DFT results

| Formula | Case | Functional | Remark | log10(equilibrium coverage) of the molecularly adsorbed species at 250 °C, as a fraction of sites and with reactions neglected |
|---|---|---|---|---|
| SiOCH, modeled as methylated amorphous SiO2 with 2.8 Si-CH3 and 1.4 OH per nm² | AlCl3 adsorbed, 1.45 nm² cell, gas at 10 Pa | transition-state theory on r2SCAN+rVV10 | not checked against measurements; one patch of a glass that a learned potential made; the slab may have a lower form | -0.2 |